DFT results

At the hybrid DFT (HSE06) level, the (10-10) face of Y2Fe3Al in P63/mmc, No. 194 (d_slab = 4.5 Å) shows a work function φ of 2.64 eV.
At the r2SCAN+rVV10 level, an atomically thin sheet of β-H2CoO2 (2L) shows a work function φ of 1.84 eV.